First-principles data

At the r2SCAN+rVV10 level, a surface Rh atom (bonded to 9 Rh, and to C and Ga of the adsorbate; 0.2 Å above the adsorbate-free surface's top heavy atom) beside reacted GaMe3 (split into CH3Ga (on Rh) and 2 × CH3 (on Rh)) on bare (111)-oriented rhodium surface (adsorbate coverage of 1.01 per nm²) (remark: other products may be lower) shows a shortest bond length Rh-Rh of 2.63 Å, a longest bond length Rh-Rh of 2.80 Å, a bond length Rh-C (to the adsorbate) of 2.12 Å and a bond length Rh-Ga (to the adsorbate) of 2.57 Å.
At the r2SCAN+rVV10//rev-vdW-DF2 level, the reaction CH2CC* + O* → CHCC* + OH* on W(110) (remark: not checked against measurements) shows a reaction energy (each species adsorbed separately) of 0.93 eV.
According to DFT-HSE06, K on the Al site (K_Al) in alpha-Al2O3 (remark: this charge state isn't settled) has a distance from the K atom to its nearest neighbour, O (charge -2) of 2.14 Å and a displacement of the K atom from the lattice site (charge -2) of 0.48 Å.
According to PBEsol on rescaled r2SCAN geometries, a free-standing 0.46 nm diameter [100] nanowire of MoSi2 (I4/mmm) (4 atoms per repeat, as Mo2Si2, 300 K, current along the wire) (remark: not checked against measurements; functionals differ widely on its moments) has a ballistic conductance (Fermi level shifted by -0.2 eV) of 3.11 G₀, a ballistic conductance (Fermi level shifted by -0.1 eV) of 3.01 G₀, a ballistic conductance (Fermi level shifted by +0.1 eV) of 3.22 G₀ and a ballistic conductance (Fermi level shifted by +0.2 eV) of 3.98 G₀.
According to r2SCAN+rVV10, tetragonal (P42/nmc) Hf0.5Zr0.5O2 with Zn on 3.12% of the cation sites and compensating vacancies on 1.56% of the O sites (clamped to the polar phase's (001) plane at 0% biaxial strain, in its own lowest orientation, one quasi-random Zr16Hf15ZnO63 cell) has a mean Bader charge of Zn of 1.35 e, a mean Bader charge of Hf of 2.73 e, a mean Bader charge of Zr of 2.69 e and a mean Bader charge of O of -1.36 e.
At the PBEsol ΔSCF on HSE06 geometries level, a Zn atom (bonded to 3 O at 1.85 to 1.93 Å; 2.9 Å from the defect's centre; 1.5 Å into the amorphous In3GaZn2O8 from the interface) at an O vacancy with added H (charge +3; 0.3 Å into the amorphous HfO2 from the interface) in a stack of amorphous HfO2/amorphous In3GaZn2O8 heterostructure (remark: atoms' shifts narrowly missed their lab check; one small model of the interface; includes a wider rearrangement of the stack; atoms move off their sites; the passivant doesn't stay bonded at the defect) shows a core-level Zn 2p binding-energy shift (relative to the same atom without the defect) of 1.44 eV, an initial-state part of the Zn 2p shift (relative to the same atom without the defect) of 1.61 eV and a final-state (screening) part of the Zn 2p shift (relative to the same atom without the defect) of -0.17 eV.
At the PBEsol on rescaled r2SCAN geometries level, an added fluorine atom in amorphous TiN (in one cell, at the highest saddle of the easiest endless path, with nearby atoms Ti 1.94, Ti 2.05, N 2.16, Ti 2.25 Å away, without zero-point energy) (remark: not checked against measurements; a cell of the glass isn't fully settled; for H in metallic glasses such barriers are mostly above the measured ones; a learned potential made the glass) shows an activation energy of permeation (per atom, from F2 gas) of -1.05 eV.
At the transition-state theory on r2SCAN+rVV10 level, the etch step *HfF + HF(g) → *HfF-F + H (on 1 O) (HF splitting its H-F bond; once the site has reacted with 1 HF) on bare amorphous HfO2 (1.19 nm² cell) (remark: not checked against measurements; one patch of a glass that a learned potential made) shows a log10 of the rate of crossing the barrier in s⁻¹ (from the gas at 1 Torr, per free site, 600 °C) of 4.2, a log10 of the rate constant of crossing the barrier in s⁻¹ (from the adsorbed state, 25 °C) of 7.5, a log10 of the rate constant of crossing the barrier in s⁻¹ (from the adsorbed state, 250 °C) of 9.4 and a log10 of the rate constant of crossing the barrier in s⁻¹ (from the adsorbed state, 600 °C) of 10.4.
According to DFT-r2SCAN, a Zn atom (neighbours O at 1.89, 1.91, 1.94 and 2.01 Å; nearest metal Ga at 2.86 Å; 3.48 Å from the defect) at an O vacancy (charge +2; the missing O was bonded to 1 In and 3 Zn; nearest metals Zn at 1.8 Å, Zn at 2.7 Å, In at 3.1 Å, Zn at 3.5 Å and Ga at 3.6 Å) in amorphous In-Ga-Zn-O (In:Ga:Zn = 2:1:2) (remark: such values missed their lab check; a learned potential made the glass; includes a lasting rearrangement of the glass) has a quadrupole coupling C_Q of ⁶⁷Zn of 20.2 MHz and a field-gradient asymmetry η of 0.27.
According to r2SCAN on PBEsol geometries, randomly distributed Al vacancies in OsAl (Pm-3m, #221) (12% of Al sites, equivalent to 6.1 per 100 total lattice sites) has a density of states at the Fermi level of 0.66 states/(eV atom).
At the DFT-r2SCAN level, a metal with a share of the trapped electrons at an O vacancy holding one H (charge -1; with two electrons trapped on metals) in amorphous In-Ga-Zn-O (In:Ga:Zn = 1:3:6) (remark: such values missed their lab check; a learned potential made the glass; most sites may ionize in a larger cell; some sites include a lasting rearrangement of the glass; most sites are probably less stable than at charge +1) shows a size of the quadrupole coupling C_Q of ⁶⁷Zn (mean over 9 sites where that is Zn) of 28.7 MHz, a size of the quadrupole coupling C_Q of ⁶⁷Zn (lowest of 9 sites where that is Zn) of 8.0 MHz, a size of the quadrupole coupling C_Q of ⁶⁷Zn (highest of 9 sites where that is Zn) of 49.9 MHz and a scatter (1σ) of the size of the quadrupole coupling C_Q of ⁶⁷Zn (over 9 sites where that is Zn) of 14.7 MHz.
At the transition-state theory on HSE06-D3(BJ)//r2SCAN+rVV10 level, the reaction O-H* + HfCp2Me2 → O-Hf(C5H5)2Me* + CH4 (HfCp2Me2 = bis(cyclopentadienyl)dimethylhafnium) at a full inhibitor layer of (dimethylamino)trimethylsilane (bound by SiMe3(NMe2) + H* → SiC3H9* + C2H7N; 2.8 per nm²) on amorphous SiO2 surface with an OH density of 4.1 nm⁻² (surface cell area 1.45 nm², p = 10 Pa) (remark: not checked against measurements; an upper limit; from a constrained structure, not a true saddle; one patch of a glass that a learned potential made; the slab has a lower form; the true top may be higher; with estimated vibrations) shows a Arrhenius activation energy of the reaction from the adsorbed state (250 °C) of 2.60 eV, a log10 of the rate constant of the reaction from the adsorbed state in s⁻¹ (250 °C) of -13.0 and a log10 of the reaction probability per collision (250 °C) of -25.6.
According to r2SCAN+rVV10 + spin-orbit coupling, Sn-site Ge in free-standing SnO single layer (remark: such values missed their lab check) has a transition level above valence band (0/-1) of 3.29 eV, a transition level below conduction band (0/-1) of 0.12 eV and a transition level relative to the vacuum level (0/-1) of -2.57 eV.
At the r2SCAN+rVV10 level, the reaction O-H* + O-SiCl3* → (O)2SiCl2* + HCl (later ligand exchange; following O-H* + SiCl4 → O-SiCl3* + HCl; the grafted Si is bonded to one O of the surface) on amorphous InGaZnO4 surface with an OH density of 6.9 nm⁻² (surface supercell of 1.16 nm²) (remark: this method missed its lab check on barriers; may be largely strain; one patch of a glass that a learned potential made) shows an activation barrier of 0.50 eV and a reverse barrier (from the adsorbed products) of 0.82 eV.
At the HISS level, interstitial H near the interface of Si3N4 on Si(001) (1.0 Å into the Si from interface 1, bonded to 1 N at charge +1, bonded to 1 Si at charge -1) (remark: one site in one model; shallow levels aren't counted) shows a stable charge with the Fermi level at the VBM of Si of 1 e and a stable charge with the Fermi level at the CBM of Si of -1 e.
At the DFT-r2SCAN level, an In atom (bonded to 6 O at 2.09 to 2.25 Å) in amorphous In-Ga-Zn-O (In:Ga:Zn = 4:1:1) (melt-quench model no. 1, without defects) (remark: such values missed their lab check, which had only other elements; a learned potential made the glass) shows a quadrupole coupling C_Q of ¹¹⁵In of -166 MHz and a field-gradient asymmetry η of 0.41.
At the HSE06 on r2SCAN+rVV10 geometries level, polar orthorhombic Hf0.5Zr0.5O2 (space group 29) with cation-site Sr at 9.38% and compensating O vacancies on 4.69% of the O sublattice (0 GPa, Zr15Hf14Sr3O61 quasirandom supercell, single configuration) (remark: not checked against measurements) shows a calculated band gap (counting any defect levels) of 5.2 eV.
At the r2SCAN + T-matrix and Boltzmann transport level, interstitial H in BN (F-43m) (charge -1, no free-carrier scattering) (remark: this method missed its lab check on dopants that give free carriers; the defect's scattering is probably a little low) shows a lattice thermal conductivity at 300 K (1e17 defects/cm³) of 813 W/(m K), a lattice thermal conductivity at 300 K (1e18 defects/cm³) of 799 W/(m K), a lattice thermal conductivity at 300 K (1e19 defects/cm³) of 699 W/(m K), a lattice thermal conductivity at 300 K (1e20 defects/cm³) of 424 W/(m K) and a lattice thermal conductivity at 300 K (1e21 defects/cm³) of 193 W/(m K).
According to r2SCAN+rVV10, an O atom (in C8H10O2Ru; bonded to C, and to Ru of the surface; one of 2 alike) of reacted tricarbonyl(2,3-dimethylbutadiene)ruthenium (split into C8H10O2Ru (on Al and Ru) and CO (on Ru)) on clean RuAl(110) (adsorbate coverage of 1.00 per nm²) (remark: other products may be lower) has a bond length O-C of 1.24 Å, a bond length O-Ru (to the surface) of 2.19 Å and a height above the adsorbate-free surface's top heavy atom of 2.2 Å.
According to DFT-HSE06, ScPt2In (Fm-3m) (r2SCAN structure) (remark: the lattice has imaginary phonons at 295 K in one or more functionals) has a mean Fermi velocity of 9.73 ×10⁵ m/s.
At the harmonic transition-state theory on r2SCAN+rVV10//rev-vdW-DF2 level, the elementary step Si3H8(ads) + Br(ads) → SiH3SiH2SiH2(ads) + HBr(ads) on the Si-terminated (10-12) surface of TaSi2 (remark: the same calculation in rev-vdW-DF2 missed its lab check on barriers) shows a log10 of the forward rate constant in s⁻¹ (200 °C, per site at unit coverages) of -3.6, a log10 of the forward rate constant in s⁻¹ (300 °C, per site at unit coverages) of -0.4, a log10 of the forward rate constant in s⁻¹ (400 °C, per site at unit coverages) of 1.8 and a log10 of the backward rate constant in s⁻¹ (300 °C, per site at unit coverages) of 4.6.
At the HSE06 on r2SCAN geometries level, a Zn atom (bonded to 4 O at 1.87 to 2.05 Å) in amorphous Ga-Zn oxide (Ga:Zn = 1:2) (defect-free, quenched sample 1) (remark: such values missed their lab check; a learned potential made the glass) shows a quadrupole coupling C_Q of ⁶⁷Zn of -24.0 MHz.
At the CCSD(T)//ωB97X-D3(BJ) level, the gas-phase dissociative ionization e⁻ + RuMeF2 → RuF2⁺ + CH3 + 2 e⁻ (remark: not checked against measurements) shows a thermochemical threshold energy at 0 K of 12.48 eV.
According to PBEsol on HSE06 geometries, the vacancy-Cl pair (Va_O–Cl_O) in baddeleyite (ZrO2) (charge -2, spin 1/2, on the O site with 4 Zr at a mean 2.21 Å and the O site with 3 Zr at a mean 2.09 Å, about C1 symmetry, nucleus: Zr with 6 O at 2.10 to 2.30 Å, with the most spin) has a net spin on the atom (in its Voronoi cell) of 0.173 electrons.